Computed values

hafnon (HfSiO4), Si-F pair (Si_Hf–F_O), charge 0, spin 1/2, about C1 symmetry, nucleus: O with 2 Si at 1.66 to 1.70 Å and 1 Hf at 2.30 Å, 1.7 Å from the atom with the most spin / DD-PBE0 on HSE06 geometries / ¹⁷O Fermi contact term -55.9 MHz / ¹⁷O dipolar hyperfine coupling T (A∥ = a_iso + 2T) -7.31 MHz / quadrupolar coupling constant χ of oxygen-17 -5.00 MHz / Voronoi atomic spin population ρ 0.043 electrons